Simulation summary

Al1 In1 Pt2 in P6_3/mmc, #194
functional: r²SCAN
mean Bader charge (Pt): -1.50 e
mean Bader charge (In): 0.92 e
mean Bader charge (Al): 2.08 e

Fe3Co in Pmma
functional: r²SCAN
mean Bader charge (Fe): 0.07 e
mean Bader charge (Co): -0.20 e

Be1 Cs2 Sn1 Te4 in Fddd, #70
functional: r²SCAN+rVV10
mean Bader charge (Cs): 0.80 e
mean Bader charge (Be): 1.54 e
mean Bader charge (Sn): 0.84 e
mean Bader charge (Te): -0.99 e

C9H14N2O2 in P2_1, #4
functional: r²SCAN+rVV10
mean Bader charge (C): 0.47 e
mean Bader charge (H): 0.07 e
mean Bader charge (O): -1.25 e
mean Bader charge (N): -1.31 e

Ni3Rh4 in Immm
functional: r²SCAN
mean Bader charge (Ni): 0.20 e
mean Bader charge (Rh): -0.15 e

C2H8Br2N2Zn in Ima2, #46
functional: r²SCAN+rVV10
mean Bader charge (N): -1.16 e
mean Bader charge (H): 0.23 e
mean Bader charge (Zn): 1.10 e
mean Bader charge (C): 0.33 e
mean Bader charge (Br): -0.64 e

As1 Sb2 Te1 Y4 in P2/m, #10
functional: r²SCAN+rVV10
mean Bader charge (Y): 1.74 e
mean Bader charge (Sb): -1.79 e
mean Bader charge (As): -1.91 e
mean Bader charge (Te): -1.47 e

Cu1 Mg4 Ni1 in P6_222, #180
functional: r²SCAN
mean Bader charge (Mg): 1.36 e
mean Bader charge (Ni): -2.83 e
mean Bader charge (Cu): -2.63 e

O7 Pt2 Zn2 in Fd-3m, #227
functional: r²SCAN
mean Bader charge (Zn): 1.41 e
mean Bader charge (Pt): 1.84 e
mean Bader charge (O): -0.93 e

Bi8 La4 Zn3 in I-42m, #121
functional: r²SCAN+rVV10
mean Bader charge (La): 1.46 e
mean Bader charge (Zn): 0.04 e
mean Bader charge (Bi): -0.74 e

Ti5Os4Be in P4/mmm
functional: r²SCAN
mean Bader charge (Ti): 1.43 e
mean Bader charge (Os): -1.67 e
mean Bader charge (Be): -0.45 e

Al2 La1 Rh2 in I4/mmm, #139
functional: r²SCAN
mean Bader charge (La): 1.53 e
mean Bader charge (Rh): -2.51 e
mean Bader charge (Al): 1.74 e